Computed values

substitutional nitrogen impurity (N_O) in an amorphous oxide of Ga and Zn in the atomic ratio 5:1, on a threefold O site with Ga neighbors at 1.84, 1.92 and 1.96 Å in the pristine host, Fermi energy at the conduction band edge, with respect to ½N₂ and ½O₂
functional: HISS
remark: a learned potential made the glass; not checked against measurements, and a related check on crystals missed; a single hole may be bound too weakly; one site in one model
formation energy at charge 0: 4.77 eV

substitutional Cl at the O site in amorphous InGaZnO₄ quenched at 3 K/ps, original O coordination: 2 Zn at 2.02 and 2.10 Å, 2 In at 2.07 and 2.12 Å, electron chemical potential at the CBM, referred to half a molecule each of Cl₂ and O₂
functional: DD-PBE0
remark: a learned potential made the glass; not checked against measurements; one site in one model; includes a lasting rearrangement of the glass
formation energy at charge +1: 2.08 eV

F interstitial in 1:3:2 (In:Ga:Zn) amorphous In-Ga-Zn oxide, at a site where it rests at charge -1 as a fluoride ion, with F bonded to Zn at 2.04 Å, Ga at 2.20 Å, In at 2.51 Å, Fermi level at the conduction band minimum, against ½F2
functional: HISS
remark: a learned potential made the glass; not checked against measurements; one site in one model; includes a lasting rearrangement of the glass
formation energy at charge -1: -4.42 eV

single N-for-O substitution in an amorphous oxide with cation composition In:Ga:Zn = 5:1:3, parent site O, CN = 3: Zn 1.99 Å, In 2.05 Å, In 2.09 Å, Fermi level: CBM, references: ½N₂, ½O₂
functional: HISS
remark: a learned potential made the glass; not checked against measurements, and a related check on crystals missed; one site in one model
formation energy at charge +1: 6.42 eV
formation energy at charge -1: 4.52 eV

an O vacancy near the interface of SiO2 on Si0.5Ge0.5(001) strained to Si, 2.1 Å into the amorphous SiO2 from interface 2, at a site bonded to 2 Si, Fermi level at the VBM of Si0.5Ge0.5, against O2 molecules
functional: HISS
remark: one site in one model; not checked against measurements
formation energy of the defect with charge q = 0: 6.51 eV

Mo((CH3)3CN)2 adsorbed on Si-terminated hexagonal MoSi2(10-11)
functional: rev-vdW-DF2
remark: this method missed its lab check
E_form using solid Mo and CH₄, NH₃ and H₂ gases as references: 4.38 eV

molecular O₂ at an interstitial site in a-In-Zn-O (In:Zn atomic ratio 1:1), at a site beside a void where it rests at charge -1 as a superoxide ion, with O bonded to Zn at 1.99 Å, Zn at 2.09 Å, and O bonded to Zn at 2.32 Å, In at 2.41 Å, Fermi level at the conduction band minimum, against O2 gas
functional: DD-PBE0
remark: a learned potential made the glass; not checked against measurements, and a related check on crystals missed; without dispersion; one site in one model; includes a lasting rearrangement of the glass
formation energy at charge -2: -0.08 eV

CH adsorbed on Rh(111) precovered with 15.9 Si per nm², 1.01 nm² cell
functional: rev-vdW-DF2
remark: this method missed its lab check on clean surfaces
formation energy w.r.t. CH₄(g) + H₂(g): 1.02 eV
coverage-induced change in adsorption energy from the clean surface (positive if weaker): 0.43 eV

CHNH₂/Ru(0001)
functional: RPBE//rev-vdW-DF2
remark: the same calculation in rev-vdW-DF2 missed its lab check
ΔE_form with CH₄, NH₃ and H₂ gases as the energy reference: 1.38 eV

WO(OH)/W(110)
functional: rev-vdW-DF2
remark: this method missed its lab check
E_f [reference phases: W(s), H₂O(g), H₂(g)]: -2.11 eV

SiFN(CH₃)₂ on Si-terminated Mo₃Si(110)
functional: r²SCAN+rVV10//rev-vdW-DF2
remark: the same calculation in rev-vdW-DF2 missed its lab check
formation energy relative to CH₄(g), NH₃(g), SiH₄(g), HF(g) and H₂(g): -0.94 eV

Al(CH₃) adsorbed on the Al/Ni-terminated (110) surface of NiAl precovered with Al at 12.8 nm⁻², supercell area of 0.94 nm²
functional: rev-vdW-DF2
remark: this method missed its lab check on clean surfaces
E_f [reference phases: Al(s), CH₄(g), H₂(g)]: 0.04 eV
coverage-induced change in adsorption energy from the clean surface (positive if weaker): 0.35 eV

P2/Mo(110)
functional: r²SCAN+rVV10//rev-vdW-DF2
remark: the same calculation in rev-vdW-DF2 missed its lab check; some starts fell apart, so it may be short-lived
formation energy w.r.t. PH₃(g) + H₂(g): -3.58 eV

F on O's site in amorphous In-Ga-Zn oxide (In:Ga:Zn = 3:1:1), at an O site originally bonded to Ga at 1.86 Å, Zn at 2.06 Å, In at 2.34 Å, In at 2.48 Å, Fermi level at the conduction band minimum, against ½F2 and ½O2
functional: HSE06
remark: a learned potential made the glass; not checked against measurements; one site in one model
formation energy at charge +1: -1.70 eV
formation energy at charge -1: 0.70 eV

Si vacancy near the interface of coherently strained Si₀.₅Ge₀.₅ on a Si(001) substrate, 3.4 Å into the Si from interface 1, at a site bonded to 4 Si, Fermi level at the VBM of Si0.5Ge0.5, against Si
functional: HSE06
remark: one site in one model; the defect moves or rebonds away from this site; not checked against measurements
formation energy of the defect with charge q = -1: 4.37 eV

MoO₂(NH₂)Cl₂ on Mo/N-terminated β-Mo₂N(001)
functional: r²SCAN+rVV10//rev-vdW-DF2
remark: the same calculation in rev-vdW-DF2 missed its lab check
ΔE_form, energy zero set by solid Mo and HCl, NH₃, H₂O and H₂ gases: -6.77 eV